Simulation summary

harmonic transition-state theory on r2SCAN+rVV10//rev-vdW-DF2 predicts that the conversion of adsorbed Mo(acac)3 into adsorbed Mo(acac)2 plus adsorbed acac on Mo(110) covered beforehand with 8.0 CO per nm² (1.75 nm² cell, acac: acetylacetonate) (remark: the same calculation in rev-vdW-DF2 missed its lab check on clean surfaces' barriers; a lower path may have been missed; any barrier to entering the layer is left out; may be too fast, as any rise to the separated fragments isn't counted) has a log10 of the reaction probability per collision from the gas (300 °C, if the layer doesn't block it) of 0.0.
harmonic transition-state theory on rev-vdW-DF2 predicts that the reaction (CH3)2NNH2* → N(CH3)2* + NH2* on Ru(0001) precovered with 9.8 O per nm² (1.02 nm² cell) (remark: this method missed its lab check on clean surfaces' barriers; any barrier to entering the layer is left out; may be too fast, as any rise to the separated fragments isn't counted) has a log10 of the reaction probability per collision from the gas (300 °C, if the layer doesn't block it) of 0.0.